1. trigonal In₂Ga₆Se₅S₃ (P3m1, #156), -0.8% axial strain in the [11-20] direction: SevenNet-0+D3(BJ) (machine-learned potential) energy relative to the unstrained cell 0.330 meV/atom, uniaxial stress, positive in tension -0.532 GPa
2. orthorhombic Pb₄S₃Se (Pmmm, #47), -2.4% (001) biaxial strain: DFT-r2SCAN energy relative to the unstrained cell 10.96 meV/atom, mean in-plane stress, positive in tension -2.733 GPa
3. hexagonal WN₂ (tungsten dinitride) (P-6m2, #187), +2% strain along the [1-100] axis, no transverse cell relaxation: DFT-PBEsol energy relative to the unstrained cell 6.939 meV/atom, uniaxial stress, positive in tension 11.60 GPa
4. O'3-sodium nickel oxide, -3.6% (001) biaxial strain: DFT-r2SCAN (remark: doubtful) energy relative to the unstrained cell 27.60 meV/atom
5. tetragonal Na₂ScBiSb (P4/nmm, #129), +2.4% biaxial strain in (001), no Poisson relaxation: DFT-PBEsol (remark: doubtful) energy relative to the unstrained cell 9.701 meV/atom
6. KRbAu2O4 (Amm2), -1% biaxial strain in the (001) plane: DFT-PBEsol energy relative to the unstrained cell 1.416 meV/atom, mean in-plane stress, positive in tension -0.898 GPa
7. L10 NiFe (P4/mmm, #123), +1.6% strain along the [001] axis, no transverse cell relaxation: EAM (force field) energy relative to the unstrained cell 1.517 meV/atom, uniaxial stress, positive in tension 2.682 GPa
8. zinc-blende boron phosphide (F-43m, #216), +1.5% (001) biaxial strain: DFT-PBEsol energy relative to the unstrained cell 6.059 meV/atom, mean in-plane stress, positive in tension 5.345 GPa
9. tetragonal MnCo₆Pt (P4/mmm, #123), +1% axial strain in the [110] direction: PET-OMat-S (machine-learned potential) energy relative to the unstrained cell 0.767 meV/atom, uniaxial stress, positive in tension 2.081 GPa
10. trigonal ZrSiC₂ (P3m1, #156), +1% (0001) biaxial strain: DFT-PBE energy relative to the unstrained cell 2.381 meV/atom, mean in-plane stress, positive in tension 2.900 GPa
11. tetragonal AuNiO₂ (P-4m2, #115), +1.2% axial strain in the [110] direction: PET-OMat-S (machine-learned potential) energy relative to the unstrained cell 0.113 meV/atom, uniaxial stress, positive in tension 0.206 GPa
12. Ge2PBr, sheet, -1% biaxial strain in its plane: MACE-MPA-0 (machine-learned potential) energy relative to the unstrained cell 1.059 meV/atom, mean in-plane stress, positive in tension -0.813 N/m